Relaxed structures from a DFT study of AlCl2I adsorbed on Al-terminated Ni2Al3(10-11)

They can include metastable forms and reference structures, such as a clean host or a free molecule. Learned potentials proposed many of the starting structures, and made any amorphous part.

A slab (Al61Cl2INi30), relaxed in rev-vdW-DF2 with the first 50 atoms held:
94
Lattice="11.7163 0 0 -5.5533 10.3166 0 0 0 27.5" pbc="T T F"
Al 5.361 1.13 6
Al 1.908 3.193 6
Al -1.546 5.256 6
Al 6.716 7.32 6
Al 3.262 9.383 6
Al 2.685 0.572 6.108
Al 8.154 1.882 6.054
Al -0.769 2.635 6.108
Al 4.7 3.946 6.054
Al 7.493 4.698 6.108
Al 1.246 6.009 6.054
Al 4.039 6.762 6.108
Al -2.208 8.072 6.054
Al 0.585 8.825 6.108
Al 6.055 10.136 6.054
Ni 9.837 0.777 7.418
Ni 6.383 2.841 7.418
Ni 2.929 4.904 7.418
Ni -0.524 6.967 7.418
Ni -3.978 9.031 7.418
Ni 7.162 0.221 7.528
Ni 3.708 2.284 7.528
Ni 0.254 4.348 7.528
Ni -3.2 6.411 7.528
Ni 5.063 8.474 7.528
Al 2.598 0.427 8.839
Al -0.856 2.49 8.839
Al 7.407 4.553 8.839
Al 3.953 6.617 8.839
Al 0.499 8.68 8.839
Al 5.391 1.179 8.892
Al 8.184 1.932 8.946
Al 1.937 3.243 8.892
Al 4.73 3.995 8.946
Al -1.517 5.306 8.892
Al 1.276 6.059 8.946
Al 6.746 7.369 8.892
Al -2.178 8.122 8.946
Al 3.292 9.433 8.892
Al 6.085 10.185 8.946
Ni 7.074 0.074 10.257
Ni 3.62 2.138 10.257
Ni 0.166 4.201 10.257
Ni -3.287 6.264 10.257
Ni 4.975 8.328 10.257
Ni 0.945 1.582 10.366
Ni 9.207 3.645 10.366
Ni 5.753 5.708 10.366
Ni 2.299 7.771 10.366
Ni -1.155 9.835 10.366
Al 8.105 1.799 11.64
Al 4.641 3.874 11.643
Al 6.021 10.05 11.643
Al 2.613 0.446 11.714
Al -0.836 2.519 11.715
Al 7.423 4.584 11.713
Al -1.489 5.354 11.743
Al 1.179 5.92 11.685
Al 3.96 6.636 11.71
Al -2.254 7.973 11.684
Al 0.521 8.717 11.749
Al 5.409 1.236 11.752
Al 1.968 3.285 11.764
Al 6.768 7.417 11.762
Al 3.334 9.474 11.752
Ni 0.834 1.401 13.199
Ni 9.089 3.446 13.194
Ni 5.647 5.525 13.192
Ni 2.199 7.597 13.184
Ni -1.26 9.663 13.193
Ni 9.91 0.865 13.258
Ni 6.426 2.947 13.255
Ni 2.944 5.013 13.298
Ni -0.474 7.049 13.277
Ni -3.894 9.097 13.288
Al 5.346 1.132 14.438
Al 7.97 1.576 14.402
Al 4.511 3.68 14.41
Al -1.55 5.252 14.401
Al 4.105 6.849 14.45
Al 6.773 7.273 14.45
Al 3.265 9.371 14.438
Al 5.907 9.837 14.409
Al 2.725 0.66 14.463
Al -0.747 2.702 14.478
Al 1.84 3.221 14.452
Al 7.541 4.752 14.475
Al 1.135 5.883 14.631
Al -2.276 7.908 14.622
Al 0.611 8.878 14.558
Cl 1.26 6.12 17
Al 0.532 8.349 17.025
I -2.172 8.125 17.395
Cl 1.374 9.193 18.788

A slab (Al61Cl2INi30), relaxed in rev-vdW-DF2 with the first 50 atoms held:
94
Lattice="11.7163 0 0 -5.5533 10.3166 0 0 0 27.5" pbc="T T F"
Al 5.361 1.13 6
Al 1.908 3.193 6
Al -1.546 5.256 6
Al 6.716 7.32 6
Al 3.262 9.383 6
Al 2.685 0.572 6.108
Al 8.154 1.882 6.054
Al -0.769 2.635 6.108
Al 4.7 3.946 6.054
Al 7.493 4.698 6.108
Al 1.246 6.009 6.054
Al 4.039 6.762 6.108
Al -2.208 8.072 6.054
Al 0.585 8.825 6.108
Al 6.055 10.136 6.054
Ni 9.837 0.777 7.418
Ni 6.383 2.841 7.418
Ni 2.929 4.904 7.418
Ni -0.524 6.967 7.418
Ni -3.978 9.031 7.418
Ni 7.162 0.221 7.528
Ni 3.708 2.284 7.528
Ni 0.254 4.348 7.528
Ni -3.2 6.411 7.528
Ni 5.063 8.474 7.528
Al 2.598 0.427 8.839
Al -0.856 2.49 8.839
Al 7.407 4.553 8.839
Al 3.953 6.617 8.839
Al 0.499 8.68 8.839
Al 5.391 1.179 8.892
Al 8.184 1.932 8.946
Al 1.937 3.243 8.892
Al 4.73 3.995 8.946
Al -1.517 5.306 8.892
Al 1.276 6.059 8.946
Al 6.746 7.369 8.892
Al -2.178 8.122 8.946
Al 3.292 9.433 8.892
Al 6.085 10.185 8.946
Ni 7.074 0.074 10.257
Ni 3.62 2.138 10.257
Ni 0.166 4.201 10.257
Ni -3.287 6.264 10.257
Ni 4.975 8.328 10.257
Ni 0.945 1.582 10.366
Ni 9.207 3.645 10.366
Ni 5.753 5.708 10.366
Ni 2.299 7.771 10.366
Ni -1.155 9.835 10.366
Al 8.101 1.8 11.645
Al 4.654 3.864 11.641
Al 1.19 5.931 11.63
Al -2.26 7.986 11.635
Al 6.014 10.051 11.632
Al 2.616 0.458 11.732
Al -0.838 2.505 11.707
Al 7.417 4.572 11.713
Al 3.96 6.639 11.705
Al 0.517 8.711 11.729
Al 5.414 1.225 11.786
Al 1.954 3.299 11.75
Al -1.495 5.339 11.758
Al 6.766 7.404 11.765
Al 3.333 9.473 11.753
Ni 9.887 0.866 13.246
Ni 0.839 1.367 13.231
Ni 9.107 3.46 13.198
Ni 2.984 4.998 13.241
Ni 5.637 5.529 13.205
Ni -0.484 7.026 13.216
Ni 2.164 7.579 13.216
Ni -3.94 9.095 13.24
Ni -1.265 9.649 13.213
Ni 6.431 2.922 13.253
Al 8.007 1.643 14.436
Al 1.957 3.142 14.427
Al 4.542 3.677 14.422
Al 1.067 5.692 14.396
Al 4.078 6.868 14.447
Al -2.357 7.803 14.406
Al 3.165 9.41 14.433
Al 5.843 9.808 14.388
Al 5.382 1.111 14.533
Al -0.704 2.708 14.456
Al 7.516 4.729 14.475
Al -1.57 5.241 14.46
Al 6.726 7.283 14.47
Al 2.673 0.527 14.573
Al 0.542 8.769 14.574
Cl 2.537 0.21 16.916
Al 4.85 0.688 16.983
I 0.169 8.39 17.296
Cl 5.178 1.742 18.802

A slab (Al61Cl2INi30), relaxed in rev-vdW-DF2 with the first 50 atoms held:
94
Lattice="11.7163 0 0 -5.5533 10.3166 0 0 0 27.5" pbc="T T F"
Al 5.361 1.13 6
Al 1.908 3.193 6
Al -1.546 5.256 6
Al 6.716 7.32 6
Al 3.262 9.383 6
Al 2.685 0.572 6.108
Al 8.154 1.882 6.054
Al -0.769 2.635 6.108
Al 4.7 3.946 6.054
Al 7.493 4.698 6.108
Al 1.246 6.009 6.054
Al 4.039 6.762 6.108
Al -2.208 8.072 6.054
Al 0.585 8.825 6.108
Al 6.055 10.136 6.054
Ni 9.837 0.777 7.418
Ni 6.383 2.841 7.418
Ni 2.929 4.904 7.418
Ni -0.524 6.967 7.418
Ni -3.978 9.031 7.418
Ni 7.162 0.221 7.528
Ni 3.708 2.284 7.528
Ni 0.254 4.348 7.528
Ni -3.2 6.411 7.528
Ni 5.063 8.474 7.528
Al 2.598 0.427 8.839
Al -0.856 2.49 8.839
Al 7.407 4.553 8.839
Al 3.953 6.617 8.839
Al 0.499 8.68 8.839
Al 5.391 1.179 8.892
Al 8.184 1.932 8.946
Al 1.937 3.243 8.892
Al 4.73 3.995 8.946
Al -1.517 5.306 8.892
Al 1.276 6.059 8.946
Al 6.746 7.369 8.892
Al -2.178 8.122 8.946
Al 3.292 9.433 8.892
Al 6.085 10.185 8.946
Ni 7.074 0.074 10.257
Ni 3.62 2.138 10.257
Ni 0.166 4.201 10.257
Ni -3.287 6.264 10.257
Ni 4.975 8.328 10.257
Ni 0.945 1.582 10.366
Ni 9.207 3.645 10.366
Ni 5.753 5.708 10.366
Ni 2.299 7.771 10.366
Ni -1.155 9.835 10.366
Al 8.104 1.799 11.639
Al 4.642 3.875 11.643
Al 6.021 10.051 11.643
Al 2.612 0.445 11.713
Al -0.836 2.52 11.715
Al 7.424 4.585 11.716
Al -1.487 5.356 11.734
Al 1.181 5.92 11.685
Al 3.962 6.637 11.713
Al -2.255 7.973 11.685
Al 0.519 8.714 11.745
Al 5.408 1.235 11.753
Al 1.969 3.285 11.765
Al 6.768 7.417 11.765
Al 3.333 9.474 11.753
Ni 0.833 1.403 13.196
Ni 9.086 3.443 13.192
Ni 5.649 5.525 13.196
Ni 2.201 7.596 13.187
Ni -1.262 9.666 13.187
Ni 9.911 0.863 13.256
Ni 6.424 2.945 13.256
Ni 2.942 5.016 13.305
Ni -0.476 7.049 13.268
Ni -3.885 9.094 13.305
Al 5.341 1.134 14.441
Al 7.966 1.568 14.398
Al 4.506 3.678 14.409
Al -1.552 5.249 14.383
Al 3.275 9.367 14.441
Al 5.911 9.837 14.409
Al 2.727 0.674 14.456
Al -0.753 2.697 14.479
Al 1.829 3.23 14.454
Al 7.54 4.74 14.48
Al 4.11 6.847 14.456
Al 6.787 7.267 14.453
Al 0.628 8.896 14.539
Al 1.127 5.891 14.633
Al -2.254 7.913 14.633
Cl 1.127 6.138 17.007
Cl -2.037 8.028 17.007
Al 0.291 8.33 16.971
I 0.927 9.397 19.159

A slab (Al61Cl2INi30), relaxed in rev-vdW-DF2 with the first 50 atoms held:
94
Lattice="11.7163 0 0 -5.5533 10.3166 0 0 0 27.5" pbc="T T F"
Al 5.361 1.13 6
Al 1.908 3.193 6
Al -1.546 5.256 6
Al 6.716 7.32 6
Al 3.262 9.383 6
Al 2.685 0.572 6.108
Al 8.154 1.882 6.054
Al -0.769 2.635 6.108
Al 4.7 3.946 6.054
Al 7.493 4.698 6.108
Al 1.246 6.009 6.054
Al 4.039 6.762 6.108
Al -2.208 8.072 6.054
Al 0.585 8.825 6.108
Al 6.055 10.136 6.054
Ni 9.837 0.777 7.418
Ni 6.383 2.841 7.418
Ni 2.929 4.904 7.418
Ni -0.524 6.967 7.418
Ni -3.978 9.031 7.418
Ni 7.162 0.221 7.528
Ni 3.708 2.284 7.528
Ni 0.254 4.348 7.528
Ni -3.2 6.411 7.528
Ni 5.063 8.474 7.528
Al 2.598 0.427 8.839
Al -0.856 2.49 8.839
Al 7.407 4.553 8.839
Al 3.953 6.617 8.839
Al 0.499 8.68 8.839
Al 5.391 1.179 8.892
Al 8.184 1.932 8.946
Al 1.937 3.243 8.892
Al 4.73 3.995 8.946
Al -1.517 5.306 8.892
Al 1.276 6.059 8.946
Al 6.746 7.369 8.892
Al -2.178 8.122 8.946
Al 3.292 9.433 8.892
Al 6.085 10.185 8.946
Ni 7.074 0.074 10.257
Ni 3.62 2.138 10.257
Ni 0.166 4.201 10.257
Ni -3.287 6.264 10.257
Ni 4.975 8.328 10.257
Ni 0.945 1.582 10.366
Ni 9.207 3.645 10.366
Ni 5.753 5.708 10.366
Ni 2.299 7.771 10.366
Ni -1.155 9.835 10.366
Al 8.098 1.795 11.642
Al 4.65 3.859 11.636
Al 1.193 5.93 11.642
Al 6.009 10.057 11.637
Al 2.61 0.444 11.706
Al -0.845 2.507 11.708
Al 7.421 4.586 11.728
Al 3.97 6.63 11.704
Al 6.763 7.439 11.721
Al -2.256 7.979 11.674
Al 0.507 8.694 11.713
Al 5.41 1.215 11.772
Al 1.961 3.281 11.773
Al -1.482 5.348 11.775
Al 3.316 9.469 11.77
Ni 0.828 1.398 13.197
Ni 9.08 3.463 13.192
Ni 5.643 5.494 13.205
Ni 2.211 7.59 13.182
Ni -1.263 9.65 13.217
Ni 9.896 0.84 13.267
Ni 6.43 2.913 13.26
Ni 2.971 4.995 13.259
Ni -0.493 7.063 13.273
Ni -3.898 9.121 13.258
Al 8.008 1.612 14.417
Al 4.505 3.641 14.401
Al 1.091 5.782 14.422
Al 4.123 6.839 14.447
Al 6.8 7.255 14.356
Al 5.905 9.81 14.402
Al 2.726 0.669 14.456
Al 5.371 1.097 14.474
Al -0.759 2.681 14.461
Al 1.844 3.208 14.471
Al -1.554 5.235 14.487
Al 0.631 8.858 14.471
Al 3.254 9.357 14.477
Al 7.49 4.686 14.575
Al -2.322 7.882 14.601
Al -2.177 5.557 16.92
Cl 7.368 4.636 16.961
Cl -2.338 7.907 16.999
I -1.089 4.879 19.091
